Calculated properties

[LAK on r2SCAN geometries] indium zinc oxide (amorphous, 1 In per 3 Zn), O atom (bonded to 1 In and 3 Zn; 3.03 Å from the defect) at interstitial H (charge -1; as a hydroxyl; nearest metals Zn at 2.4 Å, Zn at 2.5 Å, Zn at 2.6 Å, Zn at 2.6 Å and Zn at 2.7 Å) (remark: such values missed their lab check; a learned potential made the glass; it may ionize in a larger cell; metals trap two of the electrons, and in HSE06 such forms are almost never as stable as charge +1; the sign means little, as η is near 1): ¹⁷O quadrupolar coupling constant C_Q = -1.61 MHz
[LAK on r2SCAN geometries] low-density non-crystalline InGaZnO4 (mass density 5.53 g/cm³), O atom (bonded to 1 Ga and 2 Zn at 1.83 to 1.91 Å), defect-free, quenched sample 3 (remark: such values missed their lab check; a learned potential made the glass): ¹⁷O quadrupolar coupling constant C_Q = 4.26 MHz
[LAK on r2SCAN geometries] a-InGaZnO (In:Ga:Zn = 3:1:2), O atom (bonded to 1 In, 1 Ga and 1 Zn; 3.05 Å from the defect) at an O vacancy (charge 0; the missing O was bonded to 1 In and 3 Zn; nearest metals In at 1.7 Å, Zn at 2.0 Å, Zn at 2.3 Å, Zn at 2.5 Å and Zn at 3.4 Å) (remark: such values missed their lab check; a learned potential made the glass; it may ionize in a larger cell): ¹⁷O quadrupolar coupling constant C_Q = 4.83 MHz
[HSE06 on r2SCAN geometries] a-InGaZnO (In:Ga:Zn = 1:1:2), O atom (bonded to 4 In; 3.47 Å from the defect) at interstitial H (charge +1; as a hydroxyl; nearest metals Zn at 2.2 Å, Zn at 2.5 Å, Zn at 2.5 Å, In at 2.7 Å and Zn at 3.1 Å) (remark: such values missed their lab check; a learned potential made the glass): ¹⁷O quadrupolar coupling constant C_Q = 2.04 MHz
[r2SCAN] amorphous In-Ga-Zn oxide (In:Ga:Zn = 2:1:1), O atom (bonded to 3 In and 1 Ga; 3.26 Å from the defect) at interstitial H (charge -1; as a hydroxyl; nearest metals Zn at 2.3 Å, In at 2.6 Å, In at 2.7 Å, In at 3.0 Å and In at 3.0 Å) (remark: such values missed their lab check; a learned potential made the glass; it may ionize in a larger cell; metals trap two of the electrons, and in HSE06 such forms are almost never as stable as charge +1): ¹⁷O quadrupolar coupling constant C_Q = -3.32 MHz, electric field gradient asymmetry parameter = 0.48
[r2SCAN with semicore states] amorphous Ga-Zn oxide (Ga:Zn = 5:1), O atom (bonded to 3 Ga at 1.86 to 1.92 Å) (the 2nd highest in coupling of 3 such), defect-free, quenched sample 2 (remark: such values missed their lab check; a learned potential made the glass): ¹⁷O quadrupolar coupling constant C_Q = 5.35 MHz